DFT results

1. Ca4As2HBr (space group R-3m, No. 166), R-3m order with 20% unlike pairs: DFT-PBEsol (remark: doubtful: the cell's symmetry or starting geometry may have kept it from a lower structure) formation energy -1.00 eV per atom
2. NbAlLu2O7 (space group Cm, No. 8): DFT-PBEsol formation energy -3.24 eV per atom
3. rocksalt ZrS (space group Fm-3m, No. 225): RPA@r²SCAN (remark: doubtful: it includes the strain energy of another functional's geometry) formation energy -1.62 eV per atom
4. Fe3TiHfSb2 (space group R3m, No. 160): DFT-PBEsol formation energy -0.46 eV per atom
5. CrMn2Fe (space group Fm-3m): MS-PBEl (remark: doubtful) formation energy -0.03 eV per atom
6. CdAg2GeS2Se2 (space group Fmm2, No. 42): DFT-PBEsol formation energy -0.29 eV per atom
7. SnSi6CGe6 (space group R3m, No. 160): SG4 (remark: doubtful: it includes the strain energy of another functional's geometry) formation energy 0.25 eV per atom
8. Sn2Zn2TeSSe2 (space group P3m1): DFT (LDA) (remark: doubtful: it includes the strain energy of another functional's geometry) formation energy -0.29 eV per atom